Computed values

α-cristobalite SiO2(101) with 4.9 single silanols per nm², I atom (in I2Sb; bonded to Sb; one of 2 alike) of the adsorbed product of the step O-H* + SbI3 → O-SbI2* + HI, coverage 0.61 per nm² by PBEsol ΔSCF on r2SCAN+rVV10 geometries (remark: its lab check passed, but had no case like this; the product may have lower forms; less sure, as electrons probably drifted into a level that the hole pulls down) → core-level I 3d5/2 binding energy (from the vacuum level of the adsorbate-free surface, calibrated to one measured line) 625.45 eV